Compound, System, Theory, Remark, Initial-state O 1s binding-energy shift (relative to its element's mean in the defect-free film) [eV], Initial-state O 1s binding-energy shift (relative to the same atom without the defect) [eV]
low-density a-InGaZnO₄ (ρ = 4.75 g/cm³), "O atom (bonded to 1 Ga and 2 Zn; 3.56 Å from the defect) at an O vacancy (charge +2; the missing O was bonded to 1 In and 3 Zn; nearest metals In at 2.0 Å, Zn at 2.0 Å, Zn at 2.3 Å, Zn at 3.1 Å and Zn at 3.2 Å)", r2SCAN, "not checked against measurements; a learned potential made the glass; without the cell's charged background, about 0.2 eV higher per unit of positive charge; with the core hole its sign may differ", 0.24, 0.37